Computed values

HISS predicts that a Si dangling bond (backed by three N) with added Br near the interface of SiO2 on Si3N4 (6.8 Å into the amorphous Si3N4 from interface 1) (remark: one site in one model; shallow levels aren't counted; a lower structure may be missing; the passivant doesn't stay bonded at the defect; the defect moves or rebonds away from this site; a nearby site is lower; a lower state of another sort isn't counted; its rebonding leaves an atom further out short of a bond) has a stable defect charge at EF − EV = 0, with EV that of a-Si₃N₄ of 2 e and a thermodynamically stable charge state for EF at the a-Si₃N₄ CBM of 0.00 e.